We ran HSE on the (0001) surface of CrAl3 (P63/mmc) (4.5 Å film) and found that its density of states N(E) averaged over approximately E_F ± 0.2 eV is 0.376 states/eV per atom, its spin polarization near E_F is -54.25 % and its largest single-site spin moment (m_max) is 3.718 μ_B.